{"compound": "OH-terminated α-cristobalite SiO2(101) with 4.9 single Si-OH groups per nm²", "system": "band of the Si-O stretch of OH bonded to Si (mixed with the bend of OH bonded to Si; motion of the slab's own bonds; the lower in wavenumber of 2 such; one mode per cell) at the reacting site after the step O-HfCl3* + H2O2 → O-HfCl2(OOH)* + HCl (earlier: HfCl4 binds at O-H and loses Cl as HCl), A_cell = 1.6 nm²", "method": "rev-vdW-DF2", "remark": "such values missed their lab check in r2SCAN+rVV10; the product may have lower forms", "harmonic wavenumber [cm-1]": 879}
{"compound": "HfO2", "space_group": "Pca21", "system": "C on O's site next to Si on Hf's site, charge -2, at a 4-fold site of O, C1 symmetry, local vibrational mode: the 2nd highest of 2", "method": "HSE06 at r2SCAN's lattice", "remark": "its lab check passed, but had no case like this; may lie within the host's longitudinal optical band", "harmonic wavenumber [cm-1]": 815}
{"compound": "bare Ir(111)", "system": "band of the antisymmetric deformation of CH3 bonded to C (4 modes per cell) at the reacting site before the step ZnEt* → Zn* + Et* (earlier: ZnEt2 dissociates at its bond to Et), 1.0 nm² cell", "method": "r2SCAN+rVV10", "remark": "such values missed their lab check in r2SCAN+rVV10; noisy force constants", "harmonic wavenumber (intensity-weighted mean) [cm-1]": 1456, "harmonic wavenumber with D in place of H [cm-1]": 1056}
{"compound": "C", "space_group": "Fd-3m", "system": "S on C's site next to interstitial H, charge 0, Cs symmetry, local vibrational mode: the 3rd highest of 3, a bend or wag of H across its bond to S", "method": "HSE06 at r2SCAN's lattice", "harmonic wavenumber [cm-1]": 1832}
{"compound": "bare Mo(110)", "system": "band of the scissor of CH2 bonded to C and Zn (one mode per cell) at the reacting site after the step ZnEt2 → ZnEt* + Et*, 1.1 nm² cell", "method": "rev-vdW-DF2", "remark": "such values missed their lab check in r2SCAN+rVV10; the product may have lower forms", "harmonic wavenumber [cm-1]": 1396}
{"compound": "a-InGaZnO4 (6.9 OH/nm²)", "system": "band of the O-H stretch of OH bonded to Ga (one mode per cell) at the reacting site after the step O-H* + O-ZnEt* → (O)2Zn* + C2H6 (earlier: ZnEt2 binds at O-H and loses Et as C2H6), A_cell = 1.2 nm²", "method": "PBEsol", "remark": "such values missed their lab check in r2SCAN+rVV10; one small patch, and a learned potential made the glass; the product may have lower forms", "harmonic wavenumber [cm-1]": 3710}
{"compound": "hydroxylated α-Al2O3(0001) surface with 15.3 bridging OH groups per nm²", "system": "band of the Si-O stretch of O bonded to two Al and Si (mixed with the bend of OH bonded to two Al; skeletal bend at Si bonded to three C and O; one mode per cell) at the reacting site before the step O-SiMe3* + TiCl4 → O-TiCl3* + SiMe3Cl (earlier: SiMe3(NMe2) binds at O-H and loses NMe2 as HNMe2), A_cell = 1.4 nm²", "method": "rev-vdW-DF2", "remark": "such values missed their lab check in r2SCAN+rVV10", "harmonic wavenumber [cm-1]": 905}
{"compound": "monoclinic gallium sesquioxide", "system": "Ge replacing Ga neighboring interstitial O (Ge_Ga–O_i), charge +1, at a 6-fold site of Ga and a 3-fold site of O, C1 symmetry, local vibrational mode: the only one, mainly a stretch of O-O", "method": "HSE06 at r2SCAN's lattice", "remark": "its lab check passed, but had no case like this", "harmonic wavenumber [cm-1]": 1132}
{"compound": "β-Si3N4(0001) surface terminated with 6.0 NH2 and 6.0 NH per nm²", "system": "band of the wag of NH2 bonded to Hf and Si (the 2nd highest in wavenumber of 3 such; one mode per cell) at the reacting site after the step N-H* + HfCl4 → N-HfCl3* + HCl, A_cell = 1.5 nm²", "method": "rev-vdW-DF2", "remark": "such values missed their lab check in r2SCAN+rVV10; the product may have lower forms", "harmonic wavenumber [cm-1]": 889}
{"compound": "ordered Hf0.5Zr0.5O2", "space_group": "Pc", "system": "N replacing O neighboring Y replacing Zr (NO–YZr), polar orthorhombic phase, Hf and Zr in alternate (001) planes, charge 0, at a 3-fold site of O, C1 symmetry, local vibrational mode: the only one", "method": "PBEsol at r2SCAN's lattice", "remark": "its lab check passed, but had no case like this; may lie within the host's longitudinal optical band", "harmonic wavenumber [cm-1]": 820}
{"compound": "cubic yttrium sesquioxide", "space_group": "Ia-3", "system": "Al replacing Y neighboring interstitial O (Al_Y–O_i), charge -2, C1 symmetry, local vibrational mode: the 2nd highest of 5, mainly a stretch of O-Al", "method": "PBEsol at r2SCAN's lattice", "remark": "its lab check passed, but had no case like this", "harmonic wavenumber [cm-1]": 680}
{"compound": "Ge(110) slab with H atoms on the remaining surface sites", "system": "gain peak (mostly the symmetric B-H stretch of BH2 bonded to Ge) in the infrared difference spectrum (after less before, reacting groups only, field normal to the surface, 20 cm-1 line width) of the step BH3(g) → BH2* + H* (at two bonded surface atoms (bare Ge and bare Ge)), A_cell = 1.4 nm²", "method": "r2SCAN+rVV10", "remark": "the product may have lower forms", "harmonic wavenumber [cm-1]": 2572}
{"compound": "W(110), with half a layer of O in threefold hollows (2×1)", "system": "band of the umbrella of CH3 bonded to N (mixed with the antisymmetric deformation of CH3 bonded to N; 2 modes per cell) at the reacting site after the step SiMe3(NMe2) → SiMe3* + NMe2*, 1.1 nm² cell", "method": "r2SCAN+rVV10", "remark": "such values missed their lab check in r2SCAN+rVV10; the product may have lower forms", "harmonic wavenumber (intensity-weighted mean) [cm-1]": 1398, "harmonic wavenumber with D in place of H [cm-1]": 1014}
{"compound": "4H-SiC", "space_group": "P63mc", "system": "interstitial C next to interstitial O, 4H polytype, charge -2, C1 symmetry, local vibrational mode: the 2nd highest of 4 found about its light atoms", "method": "RPBE at r2SCAN's lattice", "harmonic wavenumber [cm-1]": 1082}
{"compound": "gallium mononitride", "system": "B replacing Ga neighboring Li replacing Ga (BGa–LiGa), charge -1, C1 symmetry, local vibrational mode: the 2nd highest of 9", "method": "HSE06 at r2SCAN's lattice", "remark": "may lie within the host's longitudinal optical band", "harmonic wavenumber [cm-1]": 777}
{"compound": "bixbyite diindium trioxide", "space_group": "Ia-3", "system": "N replacing O neighboring a vacancy on the In sublattice (NO–VIn), charge +2, C1 symmetry, further mode above the host's phonon bands: the highest of 4 calculated, largest on an O with 4 In as neighbours", "method": "r²SCAN", "remark": "the defect has a further local mode, which wasn't calculated", "harmonic wavenumber [cm-1]": 897}
{"compound": "m-zirconium(IV) oxide", "system": "Si replacing Zr neighboring F at an interstitial site (Si_Zr–F_i), charge -1, C1 symmetry, local vibrational mode: the 3rd highest of 4", "method": "RPBE at r2SCAN's lattice", "remark": "its lab check passed, but had no case like this", "harmonic wavenumber [cm-1]": 941}
{"compound": "gallium monoarsenide", "system": "Mg replacing Ga neighboring O replacing As (MgGa–OAs), charge -2, Cs symmetry, local vibrational mode: the highest of 3", "method": "r²SCAN", "harmonic wavenumber [cm-1]": 532, "harmonic wavenumber (64-site cell, one k-point) [cm-1]": 524, "harmonic wavenumber (¹⁸O in place of ¹⁶O at the defect's O) [cm-1]": 505}
{"compound": "clean wurtzite ZnO(10-10)", "system": "band of the antisymmetric Zn-O stretch of O bonded to Mo and three Zn (mixed with the antisymmetric Mo-O stretch of O bonded to Mo and three Zn; the higher in wavenumber of 2 such; one mode per cell) at the reacting site after the step MoO2Cl2 → MoO2Cl* + Cl*, A_cell = 1.3 nm²", "method": "PBEsol", "remark": "such values missed their lab check in r2SCAN+rVV10; the product may have lower forms; less sure, as it couples to atoms that were held", "harmonic wavenumber [cm-1]": 474}
{"compound": "Si(110) slab with H atoms on the remaining surface sites", "system": "band of the Si-Cl stretch of Cl bonded to Si (2 modes per cell) at the reacting site after the step SiH2Cl2(g) → SiH2Cl* + Cl* (at two bonded surface atoms (bare Si and bare Ge)), A_cell = 1.3 nm²", "method": "rev-vdW-DF2", "remark": "the product may have lower forms", "harmonic wavenumber (intensity-weighted mean) [cm-1]": 506}
{"compound": "aluminium nitride", "system": "B replacing Al neighboring Ge replacing Al (BAl–GeAl), charge +1, Cs symmetry, local vibrational mode: the highest of 2, mostly of atoms other than the defect's B, in a phonon gap", "method": "PBEsol at r2SCAN's lattice", "remark": "its lab check passed, but had no case like this", "harmonic wavenumber [cm-1]": 602}
{"compound": "bare Ru(0001)", "system": "band of the antisymmetric Ru-C stretch of CH2 bonded to three Ru (the lower in wavenumber of 2 such; one mode per cell) at the reacting site after the step Me* → CH2* + H* (earlier: Me is adsorbed alone), 1.0 nm² cell", "method": "r2SCAN+rVV10", "remark": "such values missed their lab check in r2SCAN+rVV10; the product may have lower forms", "harmonic wavenumber [cm-1]": 347, "harmonic wavenumber with D in place of H [cm-1]": 315}
{"compound": "bare Rh(111)", "system": "band of the Co-C stretch of C bonded to Co, O and three Rh (mixed with the skeletal bend at Rh bonded to C, O and 9 Rh; the lower in wavenumber of 2 such; one mode per cell) at the reacting site after the step CoCp(CO)2 → Co(C5H5)(CO)* + CO*, 1.0 nm² cell", "method": "PBEsol", "remark": "such values missed their lab check in r2SCAN+rVV10; the product may have lower forms", "harmonic wavenumber [cm-1]": 464}
{"compound": "θ-TaN(0001), with a full layer of NH in the places of the next N", "system": "band of the symmetric Ta-N stretch of NH bonded to three Ta (mixed with the skeletal bend at NH bonded to three Ta; 11 modes per cell), 0.9 nm² cell", "method": "rev-vdW-DF2", "remark": "such values missed their lab check in r2SCAN+rVV10; an idealized termination", "harmonic wavenumber (intensity-weighted mean) [cm-1]": 586}